Computed values

- Cu, (111) film, about 10 Å thick, with Ni for the outermost Cu: r2SCAN electronic density of states near the Fermi level (within about 0.2 eV) 0.732 states/eV per atom, spin polarization near the Fermi level -56.86 %, max. atomic spin moment ms 0.797 μ_B
- tetragonal LaNiBN (1 0 0) surface in P4/nmm, no. 129, 3.8 Å film: r2SCAN electronic density of states near the Fermi level (within about 0.2 eV) 0.590 states/eV per atom